cubic BAs in F-43m, #216, Be_i diffusion, path: the lowest for long-range travel, charge +2 / DFT-PBEsol (remark: not checked against measurements) / lowest principal component of the activation elastic dipole tensor, transition state minus the orientation average of the ground state (positive if the crystal expands) 0.3 eV / intermediate principal component of the activation elastic dipole, saddle point minus orientation-averaged ground state (positive if it expands the crystal) 3.0 eV / max. principal value of the migration dipole tensor, transition state minus orientational average of the ground state (> 0 for expansion) 3.0 eV
rutile GeO2 in P42/mnm, #136, Ag_i diffusion, path: the lowest for long-range travel along one line, charge +2 / DFT-HSE06 (remark: the supercell may bias an open shell's anisotropy; not checked against measurements) / lowest principal component of the activation elastic dipole tensor, transition state minus the orientation average of the ground state (positive if the crystal expands) -1.9 eV / intermediate principal component of the activation elastic dipole, saddle point minus orientation-averaged ground state (positive if it expands the crystal) 0.2 eV / max. principal value of the migration dipole tensor, transition state minus orientational average of the ground state (> 0 for expansion) 0.2 eV